cubic TiFe (space group Pm-3m), ε_biax = +3.6% in the (001) plane by EAM (force field) => strain energy 14.82 meV/atom, mean biaxial stress (tension positive) 4.785 GPa
tetragonal CdZn2Te3 (space group I-4m2), +4.5% [001]/[110] shear strain by Stillinger-Weber (force field) => strain energy 4.299 meV/atom, shearing stress 1.066 GPa